Simulation summary

LuHBrI (P-3m1); optB88-vdW (remark: without LO-TO splitting); ω_max(Γ): 1039 1/cm
LaYAl2O6 (P-3m1); MACE-MPA-0 (machine-learned potential); C44: 114.7 GPa; Poisson's ratio from the Hill-averaged bulk and shear moduli: 0.389
La6UO12 (R-3), +0.5% biaxial strain in the (0001) plane; HSE06; computed band gap Eg: 3.73 eV
C8H7ClO2Ru (P-1), at 4 GPa; HSE06+D3; computed band gap Eg: 3.89 eV